DFT results

formula; space group; case; measured; method; remark; result
AgAl5Te8; No. 111; -; -; r2SCAN+rVV10; -; magnetization M 0.00 Bohr magnetons per atom
imiterite (Ag2HgS2); P21/c; (011) surface; -; r2SCAN+rVV10; -; surface energy σ 0.48 J m⁻²
ZrTiInN; P-3m1; temperature: 300, mass of: In, mass: 300.0; -; Boltzmann equation in the hybrid HSE06, with In's mass set to 300; "without scattering by electrons; metallic, and in good metals electrons carry most of the heat; the lattice part leaves out scattering by electrons, so may be too high"; "average lattice thermal conductivity at 300 K from the Boltzmann transport equation (HSE06, mass of one element changed) 14.32 W m⁻¹ K⁻¹; lattice thermal conductivity along the most conductive direction at 300 K from the Boltzmann transport equation (HSE06, atomic mass of one element changed) 17.35 W m⁻¹ K⁻¹; lattice thermal conductivity along the least conductive direction at 300 K (BTE, HSE06, atomic mass of one element changed) 8.26 W m⁻¹ K⁻¹; κph along the most conductive direction divided by κph along the least conductive at 300 K (Peierls–Boltzmann equation, HSE06, one element's mass artificially changed) 2.10; average isotopically pure lattice thermal conductivity at 300 K (BTE, HSE06, atomic mass of one element changed) 15.36 W m⁻¹ K⁻¹; κ_lat(300 K) along the a axis from the BTE with HSE06 force constants and mass substitution on one element 17.35 W m⁻¹ K⁻¹"
TiNb2C2; No. 166; -; -; DFT (PBEsol); -; B0 236 GPa
MgIr3; No. 194; -; -; Meep, on r2SCAN; -; "image contrast of the mask's dense lines 93.4 %; two-pitch best-focus delta of the mask 9.8 nm"
InGaO3; P63/mmc; temperature: 300, mass of: Ga, mass: 27.0; -; Boltzmann equation in PET-MAD, on a structure that the potential relaxed and DFT didn't, with Ga's mass set to 27; -; "average κL at 300 K (MLIP, BTE, one element's mass modified) 22.21 W m⁻¹ K⁻¹; largest eigenvalue of the κl tensor at 300 K (Peierls–Boltzmann equation, machine-learned force field, mass of one species rescaled) 23.61 W m⁻¹ K⁻¹; lattice thermal conductivity along the least conductive direction at 300 K (BTE, machine-learned potential, atomic mass of one element changed) 19.41 W m⁻¹ K⁻¹; κL,max/κL,min at 300 K with the mass of one element altered (MLIP, BTE) 1.22; directionally averaged lattice thermal conductivity of the isotopically pure crystal at 300 K from the Boltzmann transport equation using a machine-learned interatomic potential, with a modified mass for one element 22.31 W m⁻¹ K⁻¹; phonon ⟨Γ/ω⟩ at 300 K (MLIP, BTE, modified mass for one element) 1.30 %"
PbSc2Te4; I41/amd; -; -; r2SCAN+rVV10; -; "volumetric mass density 6.06 g/cm3; energy relative to the most stable decomposition products 102 meV/atom; atomisation energy per atom 4.15 eV per atom"
Nd5CoTe2; Pbam; -; -; r2SCAN+DMFT at 600 K with a fixed double counting, paramagnetic, with an assumed rate for phonons; with mostly assumed scattering; "DMFT resistivity at 600 K 116 micro-ohm cm; S (DMFT, 600 K) -2.7 μV/K"
LiHg2; No. 139; -; LiHg2 (phase not stated): formation enthalpy = -25 kcal/mol; DFT (r2SCAN); -; heat of formation -0.28 eV per atom
CaCu2In; Pmma; -; -; DFT (r2SCAN); -; "width of the hyperbolic energy window 0.00 eV; metric chroma (C*) 8; lightness L* 84.3; a* (redness/greenness) 0.00; b* color value (+ yellow, − blue) 8; lowest principal plasma energy 4.82 eV"
ordered Ga0.5Al0.5N; No. 156; -; -; hybrid DFT (HSE06); -; "calculated minimum vertical gap between the valence and conduction bands 4.24 eV; volumetric mass density 4.76 g/cm3; energy relative to the most stable decomposition products 8 meV/atom"
delafossite AgFeO2; No. 166; -; -; r2SCAN+U+rVV10; -; "highest magnetic moment on any atom 4.00 Bohr magnetons; net magnetization 0.00 T; energy change from FM to the most stable non-FM ordering -12 meV per magnetic atom"
ThCuPO; No. 129; -; -; r2SCAN+rVV10; -; "volumetric mass density 9.13 g/cm3; energy relative to the most stable decomposition products -54 meV/atom; atomisation energy per atom 6.43 eV per atom; total density of states (TDOS) at EF 0.04 per eV per atom"
Tb2TeS2; Immm; -; -; hybrid DFT (HSE06); -; HSE06 BTE lattice thermal conductivity κL in the best-conducting direction at 300 K 4.45 W m⁻¹ K⁻¹
Th3In2C(041) slab; No. 65; -; -; DFT (r2SCAN); -; surface energy σ 1.02 J m⁻²
Hg2SnSiP4; I-4; -; -; HSE06, on the structure from r2SCANh; -; high-frequency dielectric constant (HSE06) 11.58
TiMo; Pm-3m; -; -; DFT (r2SCAN); -; calculated band gap 0.00 eV
Pd5Al3; No. 55; -; -; DFT (r2SCAN); -; "width of the hyperbolic energy window 0.00 eV; metric chroma (C*) 6; lightness L* 81; a* (redness/greenness) 1; b* color value (+ yellow, − blue) 6; lowest principal plasma energy 3.51 eV"
ilmenite-type ZnTiO3; -; -; band gap = 3.06 eV; G0W0 with spin-orbit coupling; -; calculated band gap 5.17 eV
Sc2Fe3Ir; No. 166; -; -; Meep, on r2SCAN; -; "WGP ER (λ = 365 nm) 30.8 dB; 365 nm transmittance as a wire-grid polarizer 66 %"
CuInSiTe4(114) slab; No. 82; -; -; r2SCAN+rVV10; may be polar; surface energy σ 0.58 J m⁻²
TaRu2(101) slab; No. 62; -; -; DFT (r2SCAN); -; workfunction 4.38 eV
CrVO4-type InPO4; Cmcm; -; -; DFT (r2SCAN); -; "r2SCAN-BTE κl ∥ a at 300 K 13.77 W m⁻¹ K⁻¹; r2SCAN lattice thermal conductivity κL in the b direction at 300 K from the phonon Boltzmann equation 7.58 W m⁻¹ K⁻¹; κph ∥ c (300 K, BTE, r2SCAN) 9.44 W m⁻¹ K⁻¹; phonon MFP at 50% of cumulative κL at 300 K from the Boltzmann transport equation with r2SCAN 52.3 nm; isotropic average of the lattice thermal conductivity tensor at 300 K without isotopic disorder (phonon Boltzmann equation, r2SCAN meta-GGA) 10.27 W m⁻¹ K⁻¹; four-phonon contribution to the total scattering rate of heat-carrying phonons at 300 K (BTE, r2SCAN) 6.2 %"
SrLa2O4; No. 227; -; -; DFT (r2SCAN); -; "shear modulus μ 33 GPa; tensile modulus 88 GPa"
benitoite-type BaSi4O9; -; -; -; DFT (r2SCAN); -; "r2SCAN-BTE κl ∥ a at 300 K 3.39 W m⁻¹ K⁻¹; r2SCAN lattice thermal conductivity κL in the b direction at 300 K from the phonon Boltzmann equation 3.39 W m⁻¹ K⁻¹; κph ∥ c (300 K, BTE, r2SCAN) 8.90 W m⁻¹ K⁻¹; phonon MFP at 50% of cumulative κL at 300 K from the Boltzmann transport equation with r2SCAN 7.9 nm; isotropic average of the lattice thermal conductivity tensor at 300 K without isotopic disorder (phonon Boltzmann equation, r2SCAN meta-GGA) 5.33 W m⁻¹ K⁻¹; four-phonon contribution to the total scattering rate of heat-carrying phonons at 300 K (BTE, r2SCAN) 8.9 %"
CaNi4In6; No. 121; -; -; anisotropic Eliashberg theory in r2SCAN; -; anisotropic Migdal–Eliashberg critical temperature Tc (r²SCAN, SOC-corrected where applicable) 0.0 K
Sr2Ge3O8; No. 12; -; -; r2SCANh; -; "calculated minimum vertical gap between the valence and conduction bands 4.84 eV; calculated electronic band gap Eg with SOC included 4.49 eV; volumetric mass density 5.32 g/cm3; energy relative to the most stable decomposition products 54 meV/atom"
TbOsB2; No. 62; -; -; DFT (r2SCAN); -; heat of formation -0.63 eV per atom
FeCo5Ga4; R-3m; -; -; DFT (r2SCAN); -; "highest magnetic moment on any atom 3.03 Bohr magnetons; net magnetization 0.00 T; abs((N_↑ − N_↓)/(N_↑ + N_↓)) at EF 0.00 %; energy change from FM to the most stable non-FM ordering -5 meV per magnetic atom"
CuCd2GaSe2S2; No. 8; -; -; r2SCAN+rVV10; -; B0 59 GPa
Ba5In2Sb6; No. 55; -; -; r2SCAN, harmonic; -; 1D u_rms(Sb) at 298 K (r2SCAN) 0.1114 Å
CsGdCdTe3; Cmcm; -; -; r2SCAN+rVV10; -; "shear modulus μ 14 GPa; tensile modulus 35 GPa"